[r2SCAN+rVV10//rev-vdW-DF2] CH₃CH(CH₃)OH* → CH₃CH(CH₃)O* + H* on Ir(111) precovered with 2.9 CH₂CHCH₂/nm², 1.03 nm² cell (remark: the same calculation in rev-vdW-DF2 missed its lab check on clean surfaces' barriers; any barrier to entering the layer is left out): transition-state energy referenced to the vapour-phase reactant = -0.17 eV